Simulation summary

* bare Ru(0001), HfI4 adsorbed on a full inhibitor layer of pyridine (bound by pyridine → pyridine*; 2.5 per nm²), less one molecule per cell,, 1.57 nm² cell: r2SCAN+rVV10 (remark: the inhibitors move aside, over an unknown barrier) shortest distance from the molecule's Hf to the surface's Ru 2.48 angstrom, Δz of the precursor's Hf from the undisturbed layer's top heavy atom, positive above it -0.1 angstrom, net charge of the adsorbed molecule by Bader charge analysis -0.16 e